When the gas-phase dissociative electron attachment e⁻ + GaH3(SMe2) → GaH2(SMe2) + H⁻ is calculated with B2GP-PLYP-D3(BJ)//ωB97X-D3(BJ) (remark: not checked against measurements), the thermochemical threshold energy at 0 K is 2.92 eV.
When the gas-phase ion-pair formation e⁻ + IrO2Br → IrOBr⁺ + O⁻ + e⁻ is calculated with PBE0-D3(BJ)//ωB97X-D3(BJ) (remark: not checked against measurements), the thermochemical threshold energy at 0 K is 13.21 eV.
We ran ωB97M-V//ωB97X-D3(BJ) on the gas-phase DEA reaction InCl2(AsH3) + e⁻ → InCl(AsH3)⁻ + Cl (remark: not checked against measurements) and found that its thermochemical threshold energy at 0 K is 1.64 eV.
We ran ωB97M-V//ωB97X-D3(BJ) on the gas-phase ion-pair formation e⁻ + AlHMeCl → AlMeCl⁺ + H⁻ + e⁻ (remark: not checked against measurements) and found that its thermochemical threshold energy at 0 K is 9.68 eV.
We ran B2GP-PLYP-D3(BJ)//ωB97X-D3(BJ) on the gas-phase dissociative electron attachment e⁻ + GeMe2(OH)2 → GeMe(OH)2⁻ + CH3 (remark: not checked against measurements) and found that its thermochemical threshold energy at 0 K is 1.58 eV.
We ran r2SCAN-D4//ωB97X-D3(BJ) on the gas-phase ion-pair formation e⁻ + tBuCOOH → CH3C(CH2)(CH3)C(O)OH⁺ (rearranged) + H⁻ + e⁻ (parent molecule: pivalic acid) (remark: not checked against measurements) and found that its thermochemical threshold energy at 0 K is 10.10 eV.
When the gas-phase dissociative electron attachment e⁻ + BMe2 → BMe + CH3⁻ is calculated with B2GP-PLYP-D3(BJ)//ωB97X-D3(BJ) (remark: not checked against measurements), the thermochemical threshold energy at 0 K is 3.28 eV.
We ran r2SCAN-D4//ωB97X-D3(BJ) on the electron-induced ion-pair dissociation of gaseous Ni(CO)3(PH3) into PH3⁺ and Ni(CO)3⁻ (remark: not checked against measurements) and found that its thermochemical threshold energy at 0 K is 9.33 eV.
When the gas-phase reaction e + (LiBr)2 → e + LiBr⁺ + LiBr⁻ is calculated with r2SCAN-D4//ωB97X-D3(BJ) (remark: not checked against measurements), the thermochemical threshold energy at 0 K is 10.36 eV.
We ran CCSD(T)//ωB97X-D3(BJ) on the gas-phase dissociative ionization e⁻ + PH2(OMe) → PH2 + OCH3⁺ (rearranged) + 2 e⁻ (remark: not checked against measurements) and found that its thermochemical threshold energy at 0 K is 10.52 eV.
When the gas-phase DEA reaction PH2(CF3) + e⁻ → PH(CF3)⁻ + H is calculated with B2GP-PLYP-D3(BJ)//ωB97X-D3(BJ) (remark: not checked against measurements), the thermochemical threshold energy at 0 K is 1.43 eV.
We ran B2GP-PLYP-D3(BJ)//ωB97X-D3(BJ) on the gas-phase dissociative ionization e⁻ + MoCp(allyl)(CO)2 → MoCp(allyl)(CO) + CO⁺ + 2 e⁻ (remark: not checked against measurements; a ground state's spin is unsure) and found that its thermochemical threshold energy at 0 K is 16.30 eV.
When the gas-phase dissociative electron attachment e⁻ + Cu(acac)2 → Cu(acac)⁻ + acac (acac: acetylacetonato) is calculated with ωB97M-V//ωB97X-D3(BJ) (remark: not checked against measurements), the thermochemical threshold energy at 0 K is 2.73 eV.
We ran CCSD(T)//ωB97X-D3(BJ) on the gas-phase dissociative ionization e⁻ + InI → In⁺ + I + 2 e⁻ (remark: not checked against measurements) and found that its thermochemical threshold energy at 0 K is 8.89 eV.
When the gas-phase dissociative ionization e⁻ + Mo(NtBu)F → MoF⁺ + NtBu + 2 e⁻ is calculated with r2SCAN-D4//ωB97X-D3(BJ) (remark: not checked against measurements), the thermochemical threshold energy at 0 K is 12.97 eV.
When the gas-phase dissociative ionization e⁻ + Ru(C4H6) → Ru + 1,3-C4H6⁺ + 2 e⁻ (ligand: butadiene) is calculated with r2SCAN-D4//ωB97X-D3(BJ) (remark: not checked against measurements; an atom's spin-orbit lowering may be too small), the thermochemical threshold energy at 0 K is 11.06 eV.
We ran CCSD(T)//ωB97X-D3(BJ) on the gas-phase dissociative ionization e⁻ + GeMe2I2 → GeMe2I + I⁺ + 2 e⁻ (remark: not checked against measurements) and found that its thermochemical threshold energy at 0 K is 13.14 eV.
When dissociative electron ionisation of an isolated HfCl3Br molecule into HfCl2Br⁺, atomic chlorine and 2 outgoing electrons is calculated with B2GP-PLYP-D3(BJ)//ωB97X-D3(BJ) (remark: not checked against measurements), the thermochemical threshold energy at 0 K is 12.93 eV.
We ran PBE0-D3(BJ)//ωB97X-D3(BJ) on the NH2⁻ + TaF3 fragmentation channel in DEA to gaseous TaF3(NH2) (remark: not checked against measurements) and found that its thermochemical threshold energy at 0 K is 3.25 eV.
When the gas-phase DEA reaction SnFCl3 + e⁻ → SnCl3⁻ + F is calculated with CCSD(T)//ωB97X-D3(BJ) (remark: not checked against measurements), the thermochemical threshold energy at 0 K is 0.58 eV.
When the appearance of Br⁺ from gaseous SiF3Br under electron impact (co-products: SiF3 + 2 e⁻) is calculated with r2SCAN-D4//ωB97X-D3(BJ) (remark: not checked against measurements), the thermochemical threshold energy at 0 K is 15.99 eV.
We ran PBE0-D3(BJ)//ωB97X-D3(BJ) on the gas-phase dissociative electron attachment e⁻ + TaO2Cl → TaOCl⁻ + O (remark: not checked against measurements) and found that its thermochemical threshold energy at 0 K is 5.05 eV.
When the gas-phase ion-pair formation e⁻ + 4-CF3C6H4NH2 → C7H5F3N⁺ (SMILES [NH]c1ccc(C(F)(F)F)cc1) + H⁻ + e⁻ (parent molecule: 4-(trifluoromethyl)aniline) is calculated with ωB97M-V//ωB97X-D3(BJ) (remark: not checked against measurements), the thermochemical threshold energy at 0 K is 11.64 eV.
We ran ωB97M-V//ωB97X-D3(BJ) on gas-phase MoCl2⁺ production via e⁻ + MoCl2(CO) → MoCl2⁺ + CO + 2e⁻ (remark: not checked against measurements; a ground state's spin is unsure) and found that its thermochemical threshold energy at 0 K is 9.67 eV.